Task: estimate the GGA-PBE result for monoclinic VMn₂As₁₂ (C2/c, No. 15).
Answer: volume per atom 18.1 Å³ per atom

Q: What does MACE-MPA-0 (machine-learned potential) give for orthorhombic AgNiAl₂ (Pmm2, No. 25) (at 16 GPa)?
A: The volume per atom is 13.1 Å³ per atom.

Q: What does SevenNet-l3i5 (machine-learned potential) give for rhombohedral ordered Mg₀.₅Zn₀.₅SnO₃ (R3, No. 146)?
A: The volume per atom is 11.8 Å³ per atom.

Q: What does MACE-MPA-0+D3(BJ) (machine-learned potential) give for rhombohedral ordered W₀.₅Mo₀.₅S₂ (R3m, No. 160)?
A: The volume per atom is 17.6 Å³ per atom.

Task: estimate the SevenNet-0 (machine-learned potential) result for cubic Hf₄Co₇Ge₆ (Im3̄m, No. 229).
Answer: volume per atom 14.2 Å³ per atom

Q: What does PBE+U give for tetragonal Nd₂CrSbO₆ (I4mm, No. 107)?
A: The volume per atom is 15.1 Å³ per atom.

Q: What does PET-OMat-S (machine-learned potential) give for orthorhombic B₄NP₂As (Amm2, No. 38) (at 12 GPa)?
A: The volume per atom is 10.2 Å³ per atom.

Task: estimate the PET-MAD-S 1.6 (machine-learned potential) result for rhombohedral ordered K₁.₅Li₁.₅P₀.₅As₀.₅ (R3m, No. 160) (-0.8% biaxial strain parallel to (0001)).
Answer: volume per atom 27.1 Å³ per atom